{"formula": "chalcopyrite AgInSe2", "sg": "I-42d", "xc": "MACE-MPA-0+D3(BJ) (machine-learned potential)", "lowest optical phonon at the zone centre (negative if imaginary) [cm⁻¹]": 16.04}
{"formula": "Al4 Ni2 Ti3", "sg": "C222, No. 21", "xc": "EAM (force field)", "remark": "doubtful: it relaxed to a cell whose proportions differ from the given one's by over 8%", "lowest optical phonon at the zone centre (negative if imaginary) [cm⁻¹]": -59.75}
{"formula": "Fe1 Ni1 Pt2", "sg": "P4/mmm, No. 123", "xc": "PBEsol", "lowest optical phonon at the zone centre (negative if imaginary) [cm⁻¹]": 103.0}
{"formula": "ordered Si₀.₅Ge₀.₅", "sg": "R-3m, No. 166", "case": "(10-10) in-plane biaxial strain of +1%", "xc": "PBE", "lowest optical phonon at the zone centre (negative if imaginary) [cm⁻¹]": 86.20}
{"formula": "Ag2 As1 I1 Pb1", "sg": "P3m1, No. 156", "case": "+1.5% (0001) biaxial strain, out-of-plane dimension fixed", "xc": "PBEsol", "lowest optical phonon at the zone centre (negative if imaginary) [cm⁻¹]": 20.35}
{"formula": "hcp nickel", "sg": "P6₃/mmc, No. 194", "xc": "EAM (force field)", "lowest optical phonon at the zone centre (negative if imaginary) [cm⁻¹]": 137.5}
{"formula": "Al3 As1 P1 Sb1", "sg": "P3m1, No. 156", "xc": "PBEsol", "lowest optical phonon at the zone centre (negative if imaginary) [cm⁻¹]": 51.59}
{"formula": "S1 Sb2 Te2", "sg": "R3m, No. 160", "xc": "PBE+D3(BJ)", "lowest optical phonon at the zone centre (negative if imaginary) [cm⁻¹]": 51.92}
{"formula": "BiGaO3", "sg": "P63/mmc", "xc": "SevenNet-0 (machine-learned potential)", "lowest optical phonon at the zone centre (negative if imaginary) [cm⁻¹]": 52.02}
{"formula": "ordered Cd₀.₅Zn₀.₅Te", "sg": "P3m1, No. 156", "xc": "PBEsol", "lowest optical phonon at the zone centre (negative if imaginary) [cm⁻¹]": 30.80}
{"formula": "B2 AlNi", "sg": "Pm-3m, No. 221", "case": "(111) in-plane biaxial strain of +3%", "xc": "PBE", "lowest optical phonon at the zone centre (negative if imaginary) [cm⁻¹]": 242.5}
{"formula": "TiCo2Al", "sg": "P4/mmm", "xc": "MACE-MPA-0 (machine-learned potential)", "lowest optical phonon at the zone centre (negative if imaginary) [cm⁻¹]": 181.9}
{"formula": "gadolinium orthogallate (GdGaO₃)", "sg": "R3c, No. 161", "xc": "SevenNet-0 (machine-learned potential)", "lowest optical phonon at the zone centre (negative if imaginary) [cm⁻¹]": 103.7}
{"formula": "BiSbSe2Te", "sg": "R3m", "xc": "PBE+D3(BJ)", "lowest optical phonon at the zone centre (negative if imaginary) [cm⁻¹]": 50.17}
{"formula": "Hg6 S2 Se1 Te3", "sg": "Cm, No. 8", "xc": "SevenNet-0 (machine-learned potential)", "lowest optical phonon at the zone centre (negative if imaginary) [cm⁻¹]": 14.96}
{"formula": "NiRu", "sg": "P4/mmm", "xc": "revPBE", "lowest optical phonon at the zone centre (negative if imaginary) [cm⁻¹]": 171.2}
{"formula": "Hf1 N3 Si2", "sg": "I4/mmm, No. 139", "xc": "MACE-MPA-0 (machine-learned potential)", "lowest optical phonon at the zone centre (negative if imaginary) [cm⁻¹]": -389.8}
{"formula": "Fe2 Ni6 Pd3 Pt1", "sg": "Pmm2, No. 25", "xc": "MACE-MPA-0 (machine-learned potential)", "lowest optical phonon at the zone centre (negative if imaginary) [cm⁻¹]": 78.00}
{"formula": "wurtzite gallium antimonide", "case": "uniaxial strain ε = -1% along [0001]", "xc": "MACE-MPA-0+D3(BJ) (machine-learned potential)", "lowest optical phonon at the zone centre (negative if imaginary) [cm⁻¹]": 44.55}
{"formula": "AlNbO4", "sg": "I41/a", "xc": "SevenNet-l3i5 (machine-learned potential)", "lowest optical phonon at the zone centre (negative if imaginary) [cm⁻¹]": 157.9}
{"formula": "tantalum diselenide (TaSe₂)", "sg": "P6₃/mmc, No. 194", "case": "constrained to the TaS₂ lattice", "xc": "PBE+D3(BJ)", "lowest optical phonon at the zone centre (negative if imaginary) [cm⁻¹]": 43.78}
{"formula": "CuGaSTe", "sg": "R3m", "case": "+2% uniaxial strain along [0001], other dimensions held", "xc": "PBEsol", "lowest optical phonon at the zone centre (negative if imaginary) [cm⁻¹]": 50.91}
{"formula": "ordered CaZr₀.₅Ti₀.₅O₃", "sg": "I4/m, No. 87", "xc": "PBEsol", "lowest optical phonon at the zone centre (negative if imaginary) [cm⁻¹]": -141.6, "mean electronic relative permittivity": 5.410, "long-wavelength refractive index (mean over directions)": 2.326, "birefringence (extraordinary less ordinary index)": 0.026}
{"formula": "2H-aluminum phosphide", "xc": "LDA", "lowest optical phonon at the zone centre (negative if imaginary) [cm⁻¹]": 99.81, "mean electronic relative permittivity": 8.415, "expt.": "AlP (F-43m): electronic permittivity = 7.56"}